We ran DD-r2SCAN on a pair made of a vacancy on the Zn sublattice and an Al dopant on a Zn site (V(Zn)–Al(Zn)) in zincblende SeZn (ground-state configuration in each charge state) (remark: not checked against measurements) and found that its relaxation volume ΔV_rel of the 0 charge state is -8.0 Å^3, its lowest (most negative or least positive) strain derivative of the formation energy among defect orientations, (001) biaxial tension, q = 0 is 8 meV/%, its largest (most positive or least negative) strain derivative of the formation energy among defect orientations, (001) biaxial tension, q = 0 is 37 meV/%, its strain sensitivity of the defect formation energy under [110] uniaxial tensile stress, signed minimum over orientations (q = 0) is 0 meV/% and its strain derivative of the defect formation energy for uniaxial stress along [110] (tensile strain positive), charge state 0, maximum over defect orientations is 34 meV/%.

When gaseous InMePh (name: methyl(phenyl)indium) is calculated with binary-encounter-Bethe (BEB) theory on G0W0 levels//ωB97X-D3(BJ) (remark: this method missed its lab check), the peak electron-impact total ionization cross section (TICS) is 22.6 Å².

We ran LAK on r2SCAN geometries on C-substituted Si3Ge (P-4m2, 0.521% of Si atoms replaced, dopant density 1.9×10²⁰ cm⁻³) (ordered alloy, periodic array of neutral dopants, site next to 4 Si, undoped r2SCAN lattice, site symmetry -42m, no SOC) (remark: the same calculation in HSE06 missed its lab check; another form is close in energy, and other methods may prefer it) and found that its calculated doped-minus-undoped band gap difference using the host-like band edges is -0.007 eV.

When gaseous Al2(C6H14NO)2(Me)4 in the saturated vapor over solid Al2(C6H14NO)2(Me)4 (C6H14NO has SMILES CC(C)N([O-])C(C)C) (molecular crystal in the P-1 structure, primitive cell of 1 formula unit) is calculated with rev-vdW-DF2 (remark: this method missed its lab check on differences between like compounds; melting and decomposition are ignored; this method overstates metal-organics' vapor pressures, on average over tenfold; a very soft mode may overstate the entropy and pressure; this functional's sublimation energies depend on the pseudopotentials), the mole fraction at the temperature giving a vapor pressure of 1 Torr is 0.99.

We ran HSE06-D3(BJ)//r2SCAN+rVV10 on the reaction Y-O-H* + SiCl4 → Y-O-SiCl3* + HCl (next cycle's ligand exchange; following O-H* + YCp3 → O-Y(C5H5)2* + CpH and then O-Y(C5H5)2* + H2O → O-Y(C5H5)(OH)* + CpH and then O-Y(C5H5)(OH)* + H2O → O-Y(OH)2* + CpH; the grafted Y is bonded to three O and one OH of the surface) on OH-terminated α-cristobalite SiO2(101) with 4.9 OH nm⁻² as single silanols (A_cell = 1.63 nm²) (remark: not checked against measurements; a surface group had already gained or lost an atom, unlike in the equation; the starting fragment isn't quite the equation's) and found that its pre-reaction adsorption energy (negative = energetically favorable) is -1.13 eV, its E_rxn (non-interacting reactants to non-interacting products) is -1.09 eV, its reaction energy from isolated reactants to adsorbed products (before desorption) is -1.60 eV and its energy of desorption of the volatile reaction product is 0.52 eV.

When an In atom (bonded to 5 O; 2.84 Å from the defect) at an O vacancy holding one H (charge +1; as H on metal; the missing O was bonded to 1 In and 3 Zn; nearest metals Zn at 1.7 Å, Zn at 2.0 Å, Zn at 2.3 Å, In at 2.8 Å and In at 3.1 Å) in non-crystalline In-Zn oxide of metal composition In:Zn = 1:2 is calculated with DFT (r2SCAN) (remark: such values missed their lab check, which had only other elements; a learned potential made the glass; includes a lasting rearrangement of the glass), the quadrupole coupling constant C_Q of ¹¹⁵In is -142 MHz and the asymmetry η_Q of the quadrupole coupling tensor is 0.89.

We ran harmonic transition-state theory on r2SCAN+rVV10//rev-vdW-DF2 on CH2OH* → CHOH* + H* on Hf/N-terminated HfN(100) (remark: the same calculation in rev-vdW-DF2 missed its lab check on barriers) and found that its log10 k_fwd (s⁻¹) at 200 °C is -3.3, its log10 k_fwd (s⁻¹) at 300 °C is -0.5, its log10 k_fwd (s⁻¹) at 400 °C is 1.6 and its log₁₀(k_−1/s⁻¹), reverse step, per site with θ = 1 for each reacting adsorbate, T = 300 °C is 6.6.

When the aqueous cleavage of the Si-O bond of Si(OH)F2-OSiH3 (a cluster model of SiO2) by HF (6 further explicit waters, etchant at 1 mol/L, associative path) is calculated with r2SCAN-D4/SMD//B3LYP-D4 (remark: this method missed its lab check; the change with temperature is unreliable), the log10 of the Eyring rate constant per bond (s⁻¹) at 80 °C and 1 M etchant is 6.4.

We ran ωB97M-V//ωB97X-D3(BJ) on the reactant complex of the gas-phase ligand exchange Ti(N(CH3)2)2Cl2 + SiH3N(CH3)2 → Ti(N(CH3)2)3Cl + SiH3Cl (singlet) (remark: not checked against measurements) and found that its enthalpy change from the free reactants at 298 K is -33.4 kJ/mol.

When the reaction cyclo[C(CHCH3)CHCHCHCH]* → cyclo[C(CHCH2)CHCHCHCH]* + H* on Ni/Si-terminated NiSi(010) (axes b < a < c) is calculated with optB88-vdW//rev-vdW-DF2 (remark: not checked against measurements), the ΔE of reaction with adsorbates at infinite separation is 0.00 eV.

We ran rev-vdW-DF2//r2SCAN+rVV10 on the reaction SiCl4(g) → SiCl3* + Cl* (dissociative adsorption) at the two atoms of one dimer (bare Ge and bare Ge) on otherwise Cl-covered Ge(001)-2×1 (2.56 nm² cell) (remark: not checked against measurements) and found that its ΔE_ads before reaction (negative if bound) is -0.57 eV and its reaction energy ΔE, separated reactants → product is -0.96 eV.

When a pair made of an interstitial Cu atom and a Ca dopant on a Hf site (Cu(i)–Ca(Hf)) in monoclinic HfO2 (charge +2, spin 1/2, about C1 symmetry, nucleus: Ca with 7 O at 2.18 to 2.39 Å and 1 Cu at 2.56 Å, part of the defect, 2.37 Å from the atom with the most spin) is calculated with PBEsol on HSE06 geometries, the calcium-43 NQCC is -2.26 MHz and the ∫(ρ↑ − ρ↓) dV over the atom's Voronoi cell is 0.007 electrons.

When an ordered monolayer of the phosphonic acid C11H25O3P (R-PO(OH)2 → RPO3H* + ½ H2, R = undecyl) on bare Au(111) substrate (areal density 3.92 nm⁻², 2-molecule supercell) is calculated with rev-vdW-DF2 (remark: this kind of calculation missed its lab check; such tilts were far too large; without the herringbone reconstruction), the mean θ_tilt (tail axis to surface normal) is 44.5 deg.

We ran RPBE//rev-vdW-DF2 on the reaction Ti(CH3)2Cp2* → Ti(CH3)2(Cp)* + (Cp)* on N/Ti-terminated TiN(100) (remark: this method puts whole depositions too far uphill) and found that its ΔE of reaction with adsorbates at infinite separation is -0.09 eV.

We ran transition-state theory on r2SCAN+rVV10 on the reaction Na-O + H2 → Na-H + H-O of one molecule with one Na-O bond in amorphous phase of Na2Si2O5 (at one 2.41 Å bond picked for a low transition state, with the attacked Na bonded to 4 O, and the leaving O to 1 Si and 4 Na at angles of 76°, 89°, 112° and 137° to the bond) (remark: not checked against measurements; a learned potential made the glass; other bonds change too; includes the molecule's move from another atom, where it may react more easily; no tunnelling or back reaction) and found that its log10 prefactor (s⁻¹, incl. ZPE term, 25 °C) is 12.4, its log10 prefactor (s⁻¹, incl. ZPE term, 400 °C) is 12.5 and its log10 prefactor (s⁻¹, incl. ZPE term, 900 °C) is 12.5.

We ran LAK on r2SCAN geometries on an O atom (bonded to 3 In and 1 Ga; 3.39 Å from the defect) at an O vacancy holding one H (charge +1; as H on metal; the missing O was bonded to 1 In and 2 Ga; nearest metals In at 1.6 Å, Ga at 1.9 Å, Ga at 3.2 Å, In at 3.2 Å and Ga at 3.3 Å) in non-crystalline In-Ga oxide of metal composition In:Ga = 2:1 (remark: such values missed their lab check; a learned potential made the glass; includes a lasting rearrangement of the glass) and found that its NQCC C_Q for ¹⁷O is 2.06 MHz.

When P(CH3)3 adsorbed on Al/Cu-terminated θ-CuAl2 (101) slab is calculated with optB88-vdW//rev-vdW-DF2 (remark: the same calculation in rev-vdW-DF2 missed its lab check on binding energies), the harmonic-oscillator adsorption free energy at 10 Pa, 200 °C is 0.04 eV, the harmonic-oscillator adsorption free energy at 10 Pa, 300 °C is 0.28 eV and the harmonic-oscillator adsorption free energy at 10 Pa, 400 °C is 0.53 eV.

We ran ωB97M-V//ωB97X-D3(BJ) on the gas-phase protolysis Cu(P(CH3)3)(acac) + CH3OH → Cu(P(CH3)3)(CH3O) + Hacac (Hacac: acetylacetone (enol), acac: acetylacetonate) (remark: this method missed its lab check on transition metals' reaction enthalpies) and found that its ΔH_rxn at 298 K is 83.2 kJ/mol, its Gibbs free energy of the products relative to the reactants at 100 °C and 1 bar is 74.4 kJ/mol, its Gibbs free energy of the products relative to the reactants at 200 °C and 1 bar is 72.0 kJ/mol, its Gibbs free energy of the products relative to the reactants at 300 °C and 1 bar is 69.8 kJ/mol and its Gibbs free energy of the products relative to the reactants at 400 °C and 1 bar is 67.5 kJ/mol.

When the aqueous cleavage of the Si-N bond of Si(NH2)(OH)2-N(SiH3)2 (a cluster model of silicon nitride) by water (helped by NH3) (3 further explicit waters, etchant at 1 mol/L, associative path) is calculated with ωB97M-V/SMD//B3LYP-D4 (remark: this method missed its lab check; ωB97M-V's Si-N barriers are far below those from measured etch rates), the ΔE‡_elec(gas) contribution to ΔG‡ (25 °C) is 6.7 kJ/mol, the ΔΔG‡_solv (continuum model, 25 °C) is -17.8 kJ/mol, the vibrational zero-point term in the activation Gibbs energy at T = 25 °C is 13.3 kJ/mol, the ΔH‡_thermal (25 °C, excl. ZPE) is -8.8 kJ/mol and the entropy term (-TΔS) of the free energy barrier at 25 °C is 74.5 kJ/mol.

When an In atom (bonded to 5 O; 2.74 Å from the defect) at an O vacancy holding one H (charge +1; as H on metal; the missing O was bonded to 3 In and 1 Ga; nearest metals In at 2.0 Å, In at 2.4 Å, Ga at 2.5 Å, In at 2.6 Å and In at 2.8 Å) in amorphous In-Ga oxide (In:Ga = 3:1) is calculated with DFT (r2SCAN) (remark: not checked against measurements; a learned potential made the glass; includes a lasting rearrangement of the glass; without the cell's charged background, about 0.2 eV higher per unit of positive charge; with the core hole its sign may differ), the In 1s binding energy shift in the initial-state approximation, relative to the In mean in the pristine film is 0.34 eV and the initial-state contribution to the In 1s binding energy shift, referenced to the same atom with no defect present is 0.02 eV.

We ran r2SCAN+rVV10 on Cu_2 cluster on the clean IrO2(110) surface (lowest-energy isomer identified, without surface reaction) (remark: this method missed its lab check; may include a change of the surface itself; the thin slab distorts) and found that its energy per atom to break the cluster up completely into isolated adatoms on the surface is 0.45 eV and its detachment energy of one atom to an isolated adatom is 0.90 eV.

When an ordinary Si-Si bond with an additional fluorine atom close to the interface between SiO2 and Si0.75Ge0.25(001) coherently strained to Si (within Si0.75Ge0.25, 1.5 Å from interface no. 1) is calculated with hybrid DFT (HSE06) (remark: one site in one model; the passivant doesn't stay bonded at the defect; the defect moves or rebonds away from this site; its depth differs with its charge; this method missed its lab check), the Fermi contact coupling of 73Ge at the atom carrying the most spin, charge state 0 is -108.3 MHz.

We ran r2SCAN ΔSCF on r2SCAN+rVV10 geometries on a surface Cu atom (bonded to 9 Cu, and to Cd of the adsorbate; level with the adsorbate-free surface's top heavy atom; one of 3 alike) beside reacted CdMe2 (split into CH3Cd (on Cu) and CH3 (on Cu)) on adsorbate-free Cu(111) (θ = 1.14 nm⁻²) (remark: its lab check passed, but had no case like this; other products may be lower) and found that its Cu 2p3/2 core-level binding energy relative to E_F (calibrated against one experimental peak) is 932.70 eV, its Cu 2p3/2 chemical shift referenced to the substrate's own Cu 2p3/2 line is -0.10 eV, its Cu 2p3/2 XPS shift due to initial-state effects, measured from the substrate's own peak is -0.13 eV and its Cu 2p3/2 final-state shift vs. the substrate line is 0.03 eV.

We ran PBE0-D3(BJ)/SMD//B3LYP-D4 on the aqueous cleavage of the Si-Si bond of SiH(OSiH3)(SiH3)-SiH3 (a cluster model of silicon's native oxide) by OH⁻ with N(CH3)4⁺ (3 additional explicit water molecules, 1 M preassociated etchant, associative pathway) (remark: this method missed its lab check; rough, as its top isn't a saddle) and found that its ΔG‡ at 25 °C (maximum rise in G from the reactants or any prior minimum) is 27.5 kJ/mol and its log10 k (Eyring, per bond, k in s⁻¹, 25 °C, 1 M preassociated etchant) is 8.0.

When the gas-phase insertion TaH3Cp2 + SiF2 → TaH2(SiHF2)Cp2 is calculated with PBE0-D3(BJ)//ωB97X-D3(BJ) (remark: the same calculation in ωB97M-V missed its lab check on activation energies), the ΔH‡ (298 K, singlet path, vs. separated reactants) is -33.8 kJ/mol.

When a Si antisite on the C site (Si(C)) in zincblende CSi (3C polytype, charge +1, spin 1/2, about Cs symmetry, nucleus: Si with 4 Si at 2.16 to 2.24 Å, part of the defect and with the most spin) is calculated with PBEsol on HSE06 geometries (remark: the isotropic part lacks core polarization), the Si-29 contact hyperfine constant is -15.0 MHz and the ²⁹Si dipolar hyperfine coupling T (A∥ = a_iso + 2T) is -32.1 MHz.

We ran RPBE on a single Sb adatom at an A step (with a square microfacet) of Zn(0001) and found that its E(step foot) − E(terrace) is -0.814 eV.

When an interstitial Pt atom (Pt(i)) in MgSe2Zn in P-4m2, #115 (atomically ordered alloy) is calculated with DD-RSH-CAM (remark: a lower state may be missing; spin-orbit coupling matters here, and is left out; less sure for a partly filled d or f shell; a charge may not be stable; this method missed its lab check), the (2+/+) level relative to the valence band maximum is 0.92 eV, the (2+/+) level's depth below the conduction band minimum is 2.83 eV, the (+/0) level relative to the valence band maximum is 1.12 eV and the (+/0) level's depth below the conduction band minimum is 2.63 eV.

We ran RPBE on diffusion of the pair of substitutional Cu and a vacancy on Rh sites along the Σ3 (112)[1-10] symmetric tilt grain boundary in CsCl-type RhAl (remark: not checked against measurements) and found that its defect segregation energy, E_seg, from the RhAl bulk to the boundary (negative for attraction) is -0.79 eV.

When the gas-phase ion-pair formation e⁻ + La(OEt)3 → La(OEt)2⁺ + OEt⁻ + e⁻ is calculated with PBE0-D3(BJ)//ωB97X-D3(BJ) (remark: not checked against measurements), the thermochemical onset at 0 K is 7.66 eV.

When a N dopant on an O site (N(O)) in theta-Al2O3 in C2/m, #12 (4-fold Al-coordinated O site, mean distance 1.93 Å, total magnetic moment 1 μB for q = 0 and 0 μB for q = -1, metastable configuration for q = 0) is calculated with HISS (remark: such values missed their lab check), the free-to-bound emission linewidth at 0 K (electron capture in charge state 0) is 0.81 eV and the 0 K emission peak width (FWHM) for capture of a VBM hole by the -1 charge state is 0.74 eV.

When gaseous GaMe2(SiCl3) (name: dimethyl(trichlorosilyl)gallium) is calculated with binary-encounter-Bethe (BEB) theory on G0W0 levels//ωB97X-D3(BJ) (remark: not checked against measurements), the total electron-impact ionization cross section at 10 eV is 0.0649 Å², the total electron-impact ionization cross section at 12 eV is 0.628 Å², the total electron-impact ionization cross section at 15 eV is 3.23 Å², the total electron-impact ionization cross section at 20 eV is 8.88 Å², the total electron-impact ionization cross section at 30 eV is 16.3 Å² and the total electron-impact ionization cross section at 50 eV is 21.9 Å².